Simulation summary

We ran r²SCAN on a neutral Sn vacancy (site 1 of 2) in AuPdSn₈ (space group C2, No. 5) (30 atoms per supercell, pure elements as reference) (remark: doubtful: it includes the strain energy of another functional's geometry) and found that its defect formation energy is 0.60 eV.